Calculations on Al on Sn's site next to Zn on Sn's site in rutile SnO2 (P42/mnm) (charge -2, spin 1/2, about Cs symmetry, nucleus: Sn with 6 O at 2.02 to 2.09 Å, 4.8 Å from the atom with the most spin) with DD-PBE0 on HSE06 geometries (remark: the isotropic part lacks core polarization) yield an isotropic ¹¹⁹Sn hyperfine coupling a of 16.0 MHz and an axial ¹¹⁹Sn hyperfine coupling b (A∥ = a + 2b) of 0.42 MHz.